First-principles data

FePt, (110) film, about 11 Å thick ({100} on the underlying cubic axes), with Si for the outermost Fe by GGA-PBEsol (remark: doubtful) => spin polarisation near the Fermi level -23.76 %
AlV6Sb [Pm-3], Vac_Al[0], 32-atom cell by GGA-PBEsol (remark: doubtful) => spin polarisation near the Fermi level -6.31 %
ThCo2Si2 [I4/mmm], As substituting for Si, 1 in 10 by DFT-LDA (remark: doubtful: the average over energy may be far from the value at the Fermi level itself, and can even change the other way) => spin polarisation near the Fermi level 7.76 %
Cu2Co (311) surface [Fm-3m], 8.2 Å film by GGA-PBEsol => spin polarisation near the Fermi level -71.44 %, largest spin moment on one atom 1.784 μB
GaNi3 (111) surface [Pm-3m], 8.1 Å film by GGA-PBEsol => spin polarisation near the Fermi level -38.44 %
Heusler Co2MnGa [Fm-3m] by GGA-PBE (remark: doubtful) => spin polarisation near the Fermi level 57.77 %
NiFe, (110) film, about 10 Å thick by GGA-PBE (remark: doubtful) => spin polarisation near the Fermi level -58.82 %
CuNi (11-20) surface [P-6m2], 4.9 Å film by optB88-vdW (remark: doubtful) => spin polarisation near the Fermi level -56.15 %, largest spin moment on one atom 0.441 μB